crystal & symmetry & system & functional & remark & smallest-magnitude principal value of the ¹⁷O hyperfine tensor [MHz] & ¹⁷O principal hyperfine coupling constant (middle by magnitude) [MHz] & ¹⁷O A-tensor eigenvalue of largest magnitude [MHz] & core contribution to the ¹⁷O Fermi contact term [MHz] \\
\hline
alpha-quartz silicon dioxide & No. 154 & nearest-neighbor H_i–P_Si pair, charge +1, spin 1/2, about C1 symmetry, nucleus: O with 2 Si at 1.62 Å, 3.22 Å from the atom with the most spin & HSE06 & this charge is never the stable one & -6.26 & -6.30 & -11.8 & 1.14 \\
monoclinic HfO2 & P21/c & interstitial O next to interstitial O, charge -1, spin 1/2, about C1 symmetry, nucleus: O with 3 Hf at 2.04 to 2.11 Å, 2.52 Å from the atom with the most spin & HSE06 & this charge is never the stable one & -3.62 & -3.70 & -19.2 & 4.05 \\